We ran r²SCAN+rVV10 on BaK3I4 in P63/mmc and found that its magnetic moment is 0.12 μB per atom.
We ran r2SCAN on Nb2YbO6 in C2/m and found that its formation energy is -3.11 eV per atom.
When Ca2LaAg4 in Immm is calculated with r2SCAN, the electrons per atom (filled shells, La 5d) is 2.2, the band centre from the Fermi level (filled shells, La 5d) is -2.07 eV, the electrons per atom (filled shells, La 4f) is 0.1, the band centre from the Fermi level (filled shells, La 4f) is -1.76 eV, the electrons per atom (filled shells, Ag 4d) is 9.8 and the band centre from the Fermi level (filled shells, Ag 4d) is -5.13 eV.
When Zn3ScP3 in P63/mmc is calculated with r2SCAN, the electrons per atom (filled shells, Sc 3d) is 1.8, the band centre from the valence band top (filled shells, Sc 3d) is -3.46 eV, the electrons per atom (filled shells, Zn 3d) is 10, the band centre from the valence band top (filled shells, Zn 3d) is -7.67 eV, the electrons per atom (filled shells, P 3p) is 4.6 and the band centre from the valence band top (filled shells, P 3p) is -3.36 eV.
We ran r2SCAN on AlGa2Au3 in Pmmn and found that its resistivity times mean free path along worst axis is 15.1 ×10⁻¹⁶ Ω m².
We ran r2SCAN on Li4Ag3CaF12 in Im-3 and found that its formation energy is -2.50 eV per atom.
When IrYCaO6 in P-31c is calculated with r2SCAN, the mean Bader basin volume (Ca) is 12.3 Å³, the mean Bader basin volume (Y) is 12.7 Å³, the mean Bader basin volume (Ir) is 10.1 Å³ and the mean Bader basin volume (O) is 14.7 Å³.
When MnRbSbCl6 in P312 is calculated with r²SCAN + spin-orbit coupling, the magnetic anisotropy constant is 0.0052 MJ/m³ and the magnetic anisotropy energy is 0.0091 meV per magnetic atom.
We ran r2SCAN on Rh2Nb5Ta4 in C2/m and found that its interband ε2 (3 eV) is 16 and its interband ε2 (5 eV) is 15.
When Ca3Sr5Ba2 in C2/m is calculated with r2SCAN, the volume is 55.2 Å³ per atom.
When Y4GeTe2S in P2/m is calculated with r²SCAN+rVV10, the reflectance (450 nm) is 30 %, the reflectance (550 nm) is 31 %, the reflectance (633 nm) is 33 % and the reflectance (650 nm) is 33 %.
When CoRu4Al5 in P4/mmm is calculated with r2SCAN, the electrons per atom (filled shells, Co 3d) is 8.0, the band centre from the Fermi level (filled shells, Co 3d) is -1.61 eV, the electrons per atom (filled shells, Ru 4d) is 7.6, the band centre from the Fermi level (filled shells, Ru 4d) is -2.15 eV, the electrons per atom (filled shells, Al 3p) is 2.0 and the band centre from the Fermi level (filled shells, Al 3p) is -3.77 eV.
We ran r2SCAN on Ir5Ru4 in I4/mmm and found that its states at Fermi level with spin-orbit coupling is 0.85 per eV per atom and its cohesive energy with spin-orbit coupling is 6.29 eV/atom.
We ran r2SCAN on Sr3Ru4Ga4 in I-43m and found that its shear modulus is 41.9 GPa, its Young's modulus is 108 GPa, its Poisson ratio is 0.29, its density is 6.69 g/cm³, its hydrostatic bulk modulus is 87.9 GPa and its universal anisotropy index is 0.00.
When Sc5NaTe8 in C2/m is calculated with r²SCAN+rVV10, the mean Bader basin volume (Na) is 14.0 Å³, the mean Bader basin volume (Sc) is 11.8 Å³ and the mean Bader basin volume (Te) is 44.9 Å³.
When Al2LaBa2P4 in C2/m is calculated with r²SCAN+rVV10, the formation energy is -1.19 eV per atom.
When Pb4BaK in F-43m is calculated with r2SCAN, the volume is 35.4 Å³ per atom.
When Sr6Sb3P in P21/c is calculated with r²SCAN+rVV10, the electron effective mass is 0.25 electron masses.
When TlEr in Pm-3m is calculated with r2SCAN, the formation energy is -0.41 eV per atom.
When CdHgSe2 in Cm is calculated with r²SCAN+rVV10, the gap slope with pressure is 31.7 meV/GPa, the calculated gap slope with log volume is -1.70 eV, the calculated least direct gap slope with log volume is -1.70 eV and the hydrostatic bulk modulus is 53.7 GPa.
We ran r2SCAN on AlCu2 in Cmcm and found that its states at the Fermi level per eV per atom of its element (Cu 3d) is 0.076 and its states at the Fermi level per eV per atom of its element (Al 3p) is 0.30.
We ran r2SCAN on AlBaGe in P-6m2 and found that its resistivity times mean free path along worst axis is 42.2 ×10⁻¹⁶ Ω m².
We ran HSE06 on RhCaBa3O6 in R-3c and found that its calculated least direct gap is 1.52 eV.
When ZnFeZr4 in P4/mcc is calculated with r²SCAN + spin-orbit coupling, the magnetic anisotropy constant is -0.50 MJ/m³ and the magnetic anisotropy energy is -0.37 meV per magnetic atom.